Calculated properties

Sc<sub>5</sub>Ga<sub>2</sub>N<sub>7</sub> (R-3m), fixed Sc<sub>5</sub>In<sub>2</sub>N<sub>7</sub> cell
functional: PBE
nearest-neighbor distance averaged over all atoms: 2.279 Å
⟨d⟩ from the Ga site to its 6 NNs: 2.251 Å

PbSi3 (P-3m1), on the lattice of SnSi3
functional: PBEsol
nearest-neighbor distance averaged over all atoms: 2.400 Å
⟨d⟩ from the Pb site to its 4 NNs: 2.570 Å

NiAuSn8 (C222), on the lattice of PdAuSn8
functional: PBEsol
nearest-neighbor distance averaged over all atoms: 2.730 Å
⟨d⟩ from the Ni site to its 8 NNs: 2.714 Å

HfNbP<sub>2</sub> (P-6m2), uniaxial strain ∥ [1-100]: +1.5%, transverse dimensions constant
functional: PBEsol
nearest-neighbor distance averaged over all atoms: 2.525 Å
d<sub>min</sub>(P–first shell): 2.469 Å
longest P bond length in the first coordination shell: 2.672 Å